4Hb-TaS₂, Sb_S center (site 1 of 2), 1/24 substitution
functional: LDA
remark: doubtful: it includes the strain energy of another functional's geometry
substitution energy: 2.4 eV

BaCuZn₂(112̄0) surface in R3̄m, No. 166, slab thickness = 6.4 Å
functional: r²SCAN
density of states within about 0.2 eV of the Fermi level: 0.682 states/eV per atom